Calculated properties

When Bi$_2$CuKCs$_4$ (space group R-3m) is calculated with r²SCANh (remark: doubtful: it includes the strain energy of another functional's geometry), the ΔH$_{mix}$ relative to Cs$_5$CuBi$_2$ (R-3m) and K$_5$CuBi$_2$ (R-3m) is 35.24 meV per atom. When Bi$_2$CuK$_4$Cs (space group R-3m) is calculated with BEEF-vdW, the ΔH$_{mix}$ relative to Cs$_5$CuBi$_2$ (R-3m) and K$_5$CuBi$_2$ (R-3m) is -3.124 meV per atom.